Computed values

1. monoclinic BaMnBi2O8 in C2/m, #12: vdW-DF-cx (remark: doubtful: it includes the strain energy of another functional's geometry) formation energy from the elements -1.3 eV/atom
2. SiSn in P63/mmc: DFT-PBEsol formation energy from the elements 0.3 eV/atom
3. cubic SrHfSn2O6 in F-43m, #216: DFT-HSE06 formation energy from the elements -2.3 eV/atom
4. rhombohedral Hg4SnS5 in R-3m, #166: r2SCAN+rVV10 (remark: doubtful: it includes the strain energy of another functional's geometry) formation energy from the elements -0.2 eV/atom